Calculated properties

rev-vdW-DF2 predicts that the reaction MoCp(CO)2(NO)* → MoCp(CO)(NO)* + CO* on Mo(110) precovered with 9.1 CO per nm² (1.75 nm² cell) (remark: the barrier may be too high, as the path starts above the reactants' lowest state) has a length of the breaking Mo-O bond in the transition state of 2.94 Å, a modulus of the imaginary harmonic frequency of the transition structure on a rigid slab of 133 cm⁻¹, a transition-state net Bader charge of the adsorbate of -2.22 e and a ZPE correction to the forward barrier of -0.05 eV.